Calculated properties

| crystal | space group | case | lab value | method | remark | low-frequency dielectric constant |
|---|---|---|---|---|---|---|
| GaAl4N5 | I-4 | - | - | DFT (PBEsol) | - | 9 |
| Sr2ScTaO6 | I4/m | - | - | DFT (r2SCAN) | - | 35 |
| C | Fd-3m | +2.4% uniaxial strain along [111] | unstrained C (cubic, Fd-3m): static permittivity 5.7 | DFT (r2SCAN) | - | 6 |
| LuAgO2 | P6_3/mmc | - | - | DFT (PBEsol) | - | 11 |
| La2CuAsS5 | Ima2 | - | - | DFT (PBEsol) | - | 35 |
| MgSnCl6 | R-3 | - | - | DFT (PBEsol) | - | 9 |
| YAl3O6 | R-3 | - | - | r2SCAN+D3(BJ)-ATM | - | 13 |
| ZrO2 | P42/nmc | - | static permittivity 26 (tetragonal, ceramic, 298 K, at 100 kHz) | DFT (PBEsol) | doubtful: two programs disagree under PBEsol | 52 |
| Ga4Al2P3As3 | P-4m2 | ε_[100] = +3%, uniaxial | - | DFT (PBEsol) | doubtful | 13 |
| Ge2BO3Br | P321 | - | - | DFT (PBEsol) | - | 20 |
| Cd4Al2PNO4 | Cm | - | - | DFT (r2SCAN) | doubtful | 12 |
| BaPb3O4 | I4mm | uniaxial ε_[100] = +1.5%, ε⊥ = 0 | - | DFT (PBEsol) | - | 18 |
| Na2MgZnSTe2 | Cm | - | - | DFT (r2SCAN) | - | 12 |
| MgZnCl4 | I-4 | - | - | DFT (PBEsol) | - | 5 |
| Na3Ca3P2Sb | P-62m | - | - | DFT (r2SCAN) | doubtful | 23 |
| Al4NP2As | Pmm2 | uniaxial ε_[001] = +1%, ε⊥ = 0 | - | DFT (PBEsol) | doubtful | 13 |
| InGa4P5 | R3m | ε_[0001] = -1%, uniaxial | - | DFT (r2SCAN) | - | 12 |
| K2N3I | P4/mbm | - | - | DFT (PBEsol) | - | 7 |
| CaCdSn2P4 | I-4 | - | - | r2SCAN+D3(BJ)-ATM | doubtful | 12 |
| LiZn2ScSe4 | I-42m | - | - | DFT (PBEsol) | - | 10 |
| CsClF2 | R-3m | - | - | r2SCAN+D4 | - | 6 |
| RbTaF6 | Fm-3m | - | - | r2SCAN+D3(BJ)-ATM | - | 3 |
| Sr3CaS4 | Cmmm | - | - | DFT (PBEsol) | - | 12 |
| MgAl2SnO6 | R3 | +1.5% equibiaxial strain in (0001), other strain components zero | - | DFT (r2SCAN) | - | 11 |
| LuAsO4 | I41/amd | at 6 GPa | - | DFT (PBEsol) | - | 10 |
| HfTiN2O | I4mm | (110) biaxial strain, ε = +1.6% | - | BLYP+U | - | 28 |
| Mg3Ga2O6 | R3m | -0.8% biaxial strain in the (0001) plane | - | DFT (PBEsol) | - | 11 |
| Mg2BeHgZn2Te6 | C2 | +2.25% shear strain between [100] and [010] | - | DFT (r2SCAN) | - | 11 |
| Cu2ZnZrSe4 | I-42m | - | - | DFT (PBEsol) | doubtful | 13 |
| HfSi3C4 | P-4m2 | using the TiSi3C4 cell parameters | - | DFT (PBEsol) | doubtful | 14 |
| NaLi2SbBr6 | R-3 | - | - | r2SCAN+D3(BJ)-ATM | - | 12 |
| CsK4CuO2S | P4/mmm | - | - | DFT (PBEsol) | doubtful | 10 |